KThCuS3 (Cmcm), neutral Cu vacancy, 36-atom cell, from the pure elements / HSE (remark: doubtful: it includes the strain energy of another functional's geometry) / E_f 2.1 eV